DFT results

## K3Pu2Se6Y (C2/m)
r2SCAN+rVV10 results
Se 4p electron count per atom (filled states): 4.8
centroid of the occupied Se 4p PDOS (E_VBM = 0): -2.37 eV

## K2BeSe2 (Ibam)
r2SCAN+rVV10 results
energy spacing of the two uppermost valence bands: 0.22 eV

## Cl4CsTl3 (Cmmm)
r2SCAN+rVV10 results
mean Bader atomic volume of cesium: 37.2 Å^3
mean Bader atomic volume of thallium: 33.3 Å^3
mean Bader atomic volume of chlorine: 34.2 Å^3

## Zr12AuAl3 (P4/mmm)
DFT (r2SCAN) results
reflectivity for light of wavelength 450 nm: 56 %
reflectivity for light of wavelength 550 nm: 56 %
reflectivity for light of wavelength 633 nm: 58 %
reflectivity for light of wavelength 650 nm: 59 %

## LaPd5Ge2 (Immm)
DFT (r2SCAN) results
N(EF): 0.39 per eV per atom

## FeMg2O6Te (P1)
r2SCAN+U results
incompressibility: 154 GPa

## AcRb2S4U (P2/m)
r2SCAN+rVV10 results
principal component of the electric field gradient at the actinium site: 17.2 ×10²¹ V/m²
Ac-site field-gradient asymmetry parameter: 0.37

## GeMoO6Sn (P4_2nm)
DFT (r2SCAN) results
calculated energy band gap: 0.52 eV